Simulation summary

We ran RPBE on rescaled rev-vdW-DF2 geometries on inward migration of atomic boron at the (110) surface of niobium (1.6 boron atoms nm⁻², surface to subsurface (depth ≤ 2.15 Å), most stable site in each region) (remark: not checked against measurements) and found that its overall barrier height excluding zero-point energy is 0.68 eV. When the reaction O-H* + Ta(NMe2)5 → O-Ta(NMe2)4* + HNMe2 (first ligand exchange) on hydroxylated monoclinic HfO2(001), with 7.6 bridging OH per nm² (1.06 nm² cell) is calculated with HSE06-D3(BJ)//r2SCAN+rVV10 (remark: r2SCAN+rVV10 missed its lab check on barriers; the path ends above the lowest product, and the step's own rise may be far lower), the energetic span of the reaction path, desorption included (largest rise from any state to a later one) is 0.20 eV. We ran r2SCAN+rVV10 on rescaled rev-vdW-DF2 geometries on outdiffusion of atomic carbon at the silicon/titanium-terminated TiSi(210) surface (axes b < c < a, 1.0 C atoms/nm², from its most stable site up to 2.15 Å deep to that on the surface) (remark: not checked against measurements; a host atom moved far off its site) and found that its overall barrier height excluding zero-point energy is 0.88 eV. We ran HSE06-D3(BJ)//r2SCAN+rVV10 on the ligand transfer F* + AlCl(CH3)2 → Cl* + AlF(CH3)2, which hands Cl to a top Al atom (originally bonded to 5 F; already with 1 Cl in place of as many F) on 5-coordinate surface site on α-AlF₃(011̄2) (1.92 nm^2 surface supercell) (remark: r2SCAN+rVV10 missed its lab check on barriers; a lower path may exist; a more strongly bound state lies off this path; other bonds change too; the ligand ends on another atom; the products lie above the transition state; the saddle covers only part of the step; the saddle may be that of another motion) and found that its effective barrier including desorption, defined as the largest rise from any state to a later state is 2.05 eV.